compound	symmetry	system	theory	remark	total magnetic moment difference (cell with one vacancy minus perfect cell) [μ_B]
N8 Sc3 Zr5	R-3m, #166	neutral missing N atom	r2SCAN	-	0.00
BeGa2O4	Pnma	neutral O vacancy	HSE06	-	0.00
Bi1 Ca3 I3	Pm-3m, #221	neutral missing I atom	r²SCAN+rVV10	-	1
As1 Ga1 O4	P21/c, #14	neutral missing O atom	r2SCAN	-	0.00
N6 O4 Si9	P21, #4	neutral missing N atom	r2SCAN	-	1
Li1 O30 Y1 Zr15	P1, #1	neutral missing Zr atom	r2SCAN	-	0.00
PbO	P4/nmm	neutral Pb vacancy	r2SCAN	-	0.00
Ag1 Rb1 S2 Se1 Zr1	Cmcm, #63	neutral missing Ag atom	r²SCAN+rVV10	-	0.00
Ag1 Hg1 Th4	I422, #97	neutral missing Hg atom	r²SCAN+rVV10	-	0.00
Hf1 O7 Pd1 Pr2	Imma, #74	neutral missing O atom	r2SCAN	4f moments left out	0.00
ordered Ge0.5Si0.5	R-3m, #166	neutral missing Ge atom	r2SCAN	-	0.25
NaCa15Ir8Ta8O48	P1	neutral O vacancy	r2SCAN	-	0.98
In2Ti2Ta2N3	R-3m	neutral In vacancy	r2SCAN	-	0.00
Ba3Pt7Ag8	P-62m	neutral Pt vacancy	r2SCAN	-	0.00
Pd2CuAl3	P-3m1	neutral Cu vacancy	r2SCAN	-	0.00
Ir2 K1 O12 Sr3 Ta2	P42/n, #86	neutral missing O atom	r2SCAN	-	0.05
N40 Ru1 Sc8 Ti31	P4/m, #83	neutral missing N atom	r2SCAN	-	0.00
B12 Ce1 In9 O36 Sc2	P312, #149	neutral missing O atom	r2SCAN	-	0.00
Ir1 La2 Si3	Fmmm, #69	neutral missing La atom	r²SCAN+rVV10	-	0.00
Cs1 Nb1 O6 Te1	P312, #149	neutral missing O atom	HSE06	-	0.00
SrMnSiO5	P-1	neutral O vacancy	r2SCAN	-	0.00
As1 Cd1 Li1 S1 Sr1	P-3m1, #164	neutral missing S atom	r²SCAN+rVV10	-	0.00
Li13 Mg1 N14 Sc1 Zr6	P3, #143	neutral missing N atom	r2SCAN	-	0.00
half-Heusler TaPtGa	-	neutral missing Pt atom	r2SCAN	-	0.00
Cd1 Mg2 Sb2	Ibca, #73	neutral missing Mg atom	r2SCAN	-	0.00
B2 Ir5 Y2	R-3m, #166	neutral missing Y atom	r2SCAN	-	0.00
Ba1 Ge4 Se1 Sr2	I4/mcm, #140	neutral missing Se atom	r²SCAN+rVV10	-	0.00
Mn1 Ni15 O16	Immm, #71	neutral missing Ni atom	r²SCAN+U	-	0.00
Ga1 La1 N1	P4/nmm, #129	neutral missing Ga atom	LDA	-	0.00
LiMn2Pt5	Cmmm	neutral Mn vacancy	r2SCAN	-	4.57
Bi1 K2 O6 Pa1	F-43m, #216	neutral missing O atom	r2SCAN	-	0.00
Al8 B12 Hf9	P-3m1, #164	neutral missing Al atom	r2SCAN	-	0.00